Simulation summary

crystal & space group & method & result \\
\hline
Y2Zr3Ir2 & C2/m & r²SCAN & EFG Vzz (Ir) -26.0 ×10²¹ V/m²; quadrupole asymmetry parameter for iridium 0.68; Ir quadrupolar coupling constant CQ (absolute value) 513 MHz; highest-frequency Ir NQR line 276 MHz \\
HgGeSe & P21/m & r2SCAN+rVV10 & EFG Vzz (Hg) 7.99 ×10²¹ V/m²; quadrupole asymmetry parameter for mercury 0.49; Hg quadrupolar coupling constant CQ (absolute value) 74.8 MHz; highest-frequency Hg NQR line 38.8 MHz \\
LaScPt2Ga2 & P-3m1 & r²SCAN & EFG Vzz (Pt) 36.4 ×10²¹ V/m²; quadrupole asymmetry parameter for platinum 0.00 \\
Hf2Ta2Ir & I4/mmm & r²SCAN & EFG Vzz (Ir) -22.5 ×10²¹ V/m²; quadrupole asymmetry parameter for iridium 0.00; Ir quadrupolar coupling constant CQ (absolute value) 443 MHz; highest-frequency Ir NQR line 222 MHz \\
Rb2Fe2I7 & Cm & r2SCAN+U+rVV10 & EFG Vzz (Rb) 1.91 ×10²¹ V/m²; quadrupole asymmetry parameter for rubidium 0.75 \\
La3Au2Ge4 & C2/m & r²SCAN & EFG Vzz (Au) 28.9 ×10²¹ V/m²; quadrupole asymmetry parameter for gold 0.11; Au quadrupolar coupling constant CQ (absolute value) 382 MHz; highest-frequency Au NQR line 192 MHz \\
La2AuIn7 & P4mm & r²SCAN & EFG Vzz (Au) -0.27 ×10²¹ V/m²; quadrupole asymmetry parameter for gold 0.00; Au quadrupolar coupling constant CQ (absolute value) 3.53 MHz; highest-frequency Au NQR line 1.77 MHz \\
Hf3AuCN & P-3m1 & r²SCAN & EFG Vzz (Au) -50.0 ×10²¹ V/m²; quadrupole asymmetry parameter for gold 0.00; Au quadrupolar coupling constant CQ (absolute value) 661 MHz; highest-frequency Au NQR line 330 MHz \\
C8H16HgMnN12S8 & I-4 & r2SCAN+rVV10 & EFG Vzz (Hg) 12.1 ×10²¹ V/m²; quadrupole asymmetry parameter for mercury 0.00; Hg quadrupolar coupling constant CQ (absolute value) 113 MHz; highest-frequency Hg NQR line 56.7 MHz \\
Rh3Ir3Pt & R-3 & r²SCAN & EFG Vzz (Ir) -1.45 ×10²¹ V/m²; quadrupole asymmetry parameter for iridium 0.93; Ir quadrupolar coupling constant CQ (absolute value) 28.5 MHz; highest-frequency Ir NQR line 16.2 MHz \\
Au4SiP8 & I41/a & r²SCAN & EFG Vzz (Au) 40.6 ×10²¹ V/m²; quadrupole asymmetry parameter for gold 0.07; Au quadrupolar coupling constant CQ (absolute value) 538 MHz; highest-frequency Au NQR line 269 MHz; EFG Vzz (Si) -0.072 ×10²¹ V/m² \\
Sc3Au2Sn & Cmmm & r²SCAN & EFG Vzz (Au) -4.05 ×10²¹ V/m²; quadrupole asymmetry parameter for gold 0.63; Au quadrupolar coupling constant CQ (absolute value) 53.5 MHz; highest-frequency Au NQR line 28.5 MHz \\